Calculations on the point defect Pb_{Si} in 4H-silicon carbide (4H polytype, hexagonal (h) Si site, neutral) with PBEsol (partly with r2SCAN force constants) + T-matrix (remark: not checked against measurements; from a small supercell, whose images affect the defect strongly) yield a lowest resonant phonon-scattering frequency (sharp or broad, from the scattering phase shifts) of 3.3 THz.

With PBEsol (partly with r2SCAN force constants) + T-matrix, we obtain for the point defect Bi_{As} in gallium arsenide (neutral) (remark: not checked against measurements) a lowest resonant phonon-scattering frequency (sharp or broad, from the scattering phase shifts) of 1.5 THz.

Calculations on the point defect Ag_{Zn} in zinc oxide (charge -1) with r2SCAN + T-matrix (remark: not checked against measurements; the defect's scattering is probably a little low; a charged defect's resonance can depend on the cell's size; rough, as an atom is too loosely held to be harmonic) yield a lowest resonant phonon-scattering frequency (sharp or broad, from the scattering phase shifts) of 1.2 THz.